Simulation summary

Compound  Space group  System  Functional  Density of states within about 0.2 eV of the Fermi energy [states/eV per atom]
Na-Zn-Ga compound Na₆ZnGa₂  C2/m  on the lattice of Na6ZnSn2  GGA-PBEsol  0.539